Calculated properties

We ran r2SCAN-L on Ga₃AlN₃As (space group Pm) and found that its average DOS within approximately ±0.4 eV of the Fermi level is 0.052 states/eV per atom.
We ran r2SCAN+rVV10 on magnesium manganese iodide (Mg₂MnI₆) (space group C2/m) and found that its largest single-site spin moment (m_max) is 4.635 μB.
We ran r²SCAN on ordered BeZn₀.₅Hg₀.₅Se₂ (space group I4̄) and found that its CBM effective mass is 0.19 m_0.
We ran HSEsol on β-CoAl (applied [001]–[110] shear of +1.5%) and found that its lowest zone-centre optic mode frequency (negative when imaginary) is 339.0 cm⁻¹.
When Cd₄Mg₂STe₅ (space group P3m1) is calculated with LDA, the calculated minimum direct band gap is 0.800 eV.
When 2H-AlN (applied [0001]–[112̄0] shear of +3.38%) is calculated with MEAM (force field), the strain energy is 2.543 meV/atom and the stress in shear is 2.288 GPa.
We ran optB88-vdW on Sn₅GeS₂Se₂Te₂ (space group Cm) (remark: doubtful: the gap is so narrow that the bands may be inverted) and found that its CBM effective mass is 0.12 m_0.
When lithium copper titanium telluride (LiCu₃TiTe₄) (space group P4̄3m) is calculated with WC, the orientationally averaged effective hole mass (harmonic average) is 0.447 m_0, the elastic constant C11 is 74.66 GPa and the elastic constant C12 is 42.66 GPa.
When LaCuOTe (space group P4/nmm) is calculated with r²SCAN, the ΔHf is -2.12 eV atom⁻¹.
When BaCaOTe (space group P6₃mc) is calculated with GGA-PBEsol, the bulk modulus B0 is 40 GPa.
We ran AM05 on VCoSi (space group F-43m) and found that its lowest zone-centre optic mode frequency (negative when imaginary) is 309.9 cm⁻¹.
When Mg₅ZnTeS₂Se₃ (space group P1) is calculated with OFR2, the cell volume per atom is 24.9 Å3/atom.
We ran PET-OMat-S (machine-learned potential) on hafnium vanadium germanide (HfVGe₂) (space group Imm2) and found that its lowest zone-centre optic mode frequency (negative when imaginary) is 83.02 cm⁻¹.
We ran r²SCAN on InAlN2 (space group P3m1) (remark: doubtful: two programs disagree under PBEsol) and found that its lattice thermal conductivity κL along c at 300 K is 76.63 W m-1 K-1.
When 1T-VTe₂ (applied [11̄00]–[112̄0] shear of +4.5%) is calculated with r2SCAN+D3(BJ), the mean distance to the closest neighbouring atom is 2.684 angstrom, the shortest V nearest-neighbour distance is 2.684 angstrom and the maximum distance from V to its first-shell neighbors is 2.730 angstrom.
When zirconium tin hydride (Zr₃SnH) (space group Pm3̄m) is calculated with r²SCAN, the calculated bandgap energy is 0.00 eV.
When lithium silver tantalum sulfide (LiAgTa₂S₆) (space group R3) is calculated with GGA-PBEsol (remark: doubtful: the cell is unstable against strain in DFT), the elastic constant C11 is 77.84 GPa, the elastic constant C12 is 59.28 GPa, the elastic constant C13 is 43.78 GPa, the elastic constant C33 is 104.6 GPa and the elastic constant C44 is -1.01 GPa.
When Li₅NBr₂ (space group Immm) (P = 12 GPa) is calculated with r²SCAN, the calculated bandgap energy is 2.74 eV.
We ran r²SCAN on intermetallic Mg₃CuZn₂ (space group P4/mmm) and found that its average DOS within approximately ±0.2 eV of the Fermi level is 0.283 states/eV per atom, its Drude plasma energy ħω_p averaged over directions is 8.334 eV, its in-plane Drude plasma frequency is 8.281 eV, its c-axis unscreened plasma energy is 8.439 eV, its mean ρ0 × λ over crystal directions is 9.142 10⁻¹⁶ Ω m² and its ρ0λ within the basal plane is 9.160 10⁻¹⁶ Ω m².
When intermetallic ScCuSn (space group P6₃mc) is calculated with optPBE-vdW, the cell volume per atom is 19.6 Å3/atom.
When Sc4GaAs5 (space group Imm2) is calculated with OFR2, the orientationally averaged effective hole mass (harmonic average) is 1.188 m_0.
We ran HSE on intermetallic NiCu₄ (space group I4/m) and found that its cell volume per atom is 11.6 Å3/atom.
When Fr2NaScBr2Cl4 (space group I4/mmm) is calculated with PET-MAD-S 1.6 (machine-learned potential), the bulk modulus B0 is 20 GPa.
When intermetallic TiIr₄Pt (space group F4̄3m) is calculated with SevenNet-l3i5 (machine-learned potential) (remark: without LO-TO splitting), the ω_max(Γ) is 225 cm⁻¹.